{"formula": "RbKGeI₄", "sg": "I4mm, tetragonal", "xc": "r2SCAN+rVV10", "formation energy per atom [eV atom⁻¹]": -1.1}
{"formula": "Na₂CaPuF₈", "sg": "I4̄m2, tetragonal", "xc": "r2SCAN meta-GGA", "formation energy per atom [eV atom⁻¹]": -3.7}
{"formula": "Zn", "sg": "P6₃/mmc, hexagonal", "xc": "r2SCAN meta-GGA", "formation energy per atom [eV atom⁻¹]": 0.0}
{"formula": "Pd5CuIn2", "sg": "Pbam", "xc": "r2SCAN meta-GGA", "formation energy per atom [eV atom⁻¹]": -0.5}
{"formula": "SrPtIn₅", "sg": "P4/mmm, tetragonal", "xc": "r2SCAN meta-GGA", "formation energy per atom [eV atom⁻¹]": -0.5}
{"formula": "Sr₅Au₄Sn", "sg": "P4/mmm, tetragonal", "xc": "r2SCAN meta-GGA", "formation energy per atom [eV atom⁻¹]": -0.8}
{"formula": "CeIBr", "sg": "P6₃/mmc, hexagonal", "xc": "r2SCAN+rVV10", "formation energy per atom [eV atom⁻¹]": -1.7}
{"formula": "Ba2MnUTe6", "sg": "I4/m", "xc": "r2SCAN+rVV10", "formation energy per atom [eV atom⁻¹]": -1.2}
{"formula": "MgZr2Zn", "sg": "P4mm", "xc": "r2SCAN meta-GGA", "formation energy per atom [eV atom⁻¹]": -0.1}
{"formula": "Cu6FeO8", "sg": "Fm-3m", "xc": "r2SCAN+U", "formation energy per atom [eV atom⁻¹]": -0.9}
{"formula": "Sr₈Ca₂Mg", "sg": "C2/m, monoclinic", "xc": "r2SCAN meta-GGA", "formation energy per atom [eV atom⁻¹]": 0.0}
{"formula": "SrCuCrSe₃", "sg": "P2₁/m, monoclinic", "xc": "r2SCAN meta-GGA", "formation energy per atom [eV atom⁻¹]": -1.2}
{"formula": "Eu₂ClF₃", "sg": "P4̄m2, tetragonal", "xc": "r2SCAN meta-GGA", "formation energy per atom [eV atom⁻¹]": -3.6}
{"formula": "RbCa(CO₃)F", "sg": "P6̄m2, hexagonal", "xc": "r2SCAN meta-GGA", "formation energy per atom [eV atom⁻¹]": -2.6}
{"formula": "Ag₂PbF₆", "sg": "P1̄, triclinic", "xc": "r2SCAN+rVV10", "formation energy per atom [eV atom⁻¹]": -1.7}
{"formula": "La2VZnN", "sg": "P4/mmm", "xc": "r2SCAN meta-GGA", "formation energy per atom [eV atom⁻¹]": -0.8}
{"formula": "U₂VS₆", "sg": "P2₁/c, monoclinic", "xc": "r2SCAN meta-GGA", "formation energy per atom [eV atom⁻¹]": -1.5}
{"formula": "MgRhIn₂", "sg": "Cmcm, orthorhombic", "xc": "r2SCAN meta-GGA", "formation energy per atom [eV atom⁻¹]": -0.4}
{"formula": "C₁₇H₁₅ClO", "sg": "P1̄, triclinic", "xc": "r2SCAN+rVV10", "formation energy per atom [eV atom⁻¹]": -0.1}
{"formula": "HfTiFeCo", "sg": "F4̄3m, cubic", "xc": "r2SCAN meta-GGA", "formation energy per atom [eV atom⁻¹]": -0.3}
{"formula": "TiRh₂Zn", "sg": "Fm3̄m, cubic", "xc": "r2SCAN meta-GGA", "formation energy per atom [eV atom⁻¹]": -0.9}
{"formula": "RbNaCd₂Cl₆", "sg": "C2/c, monoclinic", "xc": "r2SCAN+rVV10", "formation energy per atom [eV atom⁻¹]": -1.7}
{"formula": "Sc3AuGa3", "sg": "Imm2", "xc": "r2SCAN meta-GGA", "formation energy per atom [eV atom⁻¹]": -0.7}
{"formula": "Zr₇N₈", "sg": "P1̄, triclinic", "xc": "r2SCAN meta-GGA", "formation energy per atom [eV atom⁻¹]": -1.9}